Computed values

Q: What does BLYP give for the (100) surface of LaFeIrSi2 in I-4m2 (12.2 Å film) (remark: doubtful: it includes the strain energy of another functional's geometry)?
A: The surface energy is 1.31 J m⁻².

Q: What does MACE-MPA-0 (machine-learned potential) give for the (010) surface plane of monoclinic Pt2MgSi2 in No. 12 (d_slab = 13.7 Å)?
A: The surface energy is 1.65 J m⁻².

Task: estimate the DFT (r2SCAN) result for the (010) surface plane of monoclinic Pb4SSeTe2 in No. 12 (d_slab = 8.8 Å).
Answer: E_vac − E_CBM 3.50 eV

Task: estimate the HSE12 result for YbCu4Cd in F-43m (remark: doubtful).
Answer: electronic density of states near the Fermi level (within about 0.4 eV) 0.393 states/eV per atom

Q: What does rVV10 give for tetragonal TiMg in No. 129?
A: The electronic density of states near the Fermi level (within about 0.2 eV) is 0.603 states/eV per atom and the Fermi velocity averaged over the Fermi surface is 2.870 10⁵ m/s.

Q: What does PET-OMat-S (machine-learned potential) give for tetragonal PtCoFe6 in No. 123?
A: The elastic constant C44 is 108.5 GPa and the ν_VRH is 0.312.

Task: estimate the r2SCAN+SOC result for a neutral silver vacancy defect (v_Ag) (site 1 of 3) in orthorhombic AlGa3Ag4Ba2 in No. 21 (relative to the pure elements, supercell of 30 atoms) (remark: doubtful: it includes the strain energy of another functional's geometry).
Answer: E_f 0.78 eV

Task: estimate the r2SCAN+SOC result for silver substituting for indium (Ag_In) in tetragonal InPdMg5 in No. 123 (site fraction 1/4) (remark: doubtful: it includes the strain energy of another functional's geometry).
Answer: ΔE_sub 0.41 eV

Task: estimate the WC result for tetragonal Pd3Te in No. 82 (remark: doubtful: it includes the strain energy of another functional's geometry).
Answer: formation energy -0.16 eV per atom

Q: What does r2SCAN+SOC give for the (11-20) surface plane of trigonal Al2AgAu2Ca in No. 164 (d_slab = 11.1 Å)?
A: The workfunction is 4.26 eV.

Task: estimate the DFT (PBEsol) result for the (100) surface plane of tetragonal Al2In3Sb5 in No. 119 (d_slab = 6.8 Å) (remark: doubtful).
Answer: workfunction 4.65 eV

Q: What does vdW-DF2 give for Ru substituting for Ir in MgTaIrZn in F-43m (1 in 8)?
A: The calculated energy separation between the highest filled and lowest empty states is 0.000 eV.

Q: What does DFT (PBEsol) give for the (001) surface plane of monoclinic Hf3N4 (trihafnium tetranitride) in No. 12 (d_slab = 10.8 Å)?
A: The calculated Eg (direct) is 1.964 eV.
In experiments on bulk Hf3N4 (cubic Th3P4 type, I-43d), the band gap is 1.8 eV (nearly direct; spectroscopy combined with theory, soft X-ray spectroscopy).

Task: estimate the optB88-vdW result for neutral indium on the rhodium site (In_Rh) (site 1 of 3) in tetragonal Ga3InRh4Ca2 in No. 115 (30-site supercell).
Answer: electronic density of states near the Fermi level (within about 0.4 eV) 0.462 states/eV per atom

Q: What does PBEsol+DMFT give for Zn substituting for Pd (site 2 of 3) in Zr3Pd4 in R-3 (1 in 16)?
A: The largest lasting magnetic moment of any d shell in the paramagnetic regime is 0.020 μ_B and the max. instantaneous d moment is 0.819 μ_B.

Q: What does PBEsol+DMFT give for Cu substituting for Si in 1T-SiTe2 in P-3m1 (1 in 9)?
A: The largest lasting magnetic moment of any d shell in the paramagnetic regime is 0.017 μ_B and the max. instantaneous d moment is 0.401 μ_B.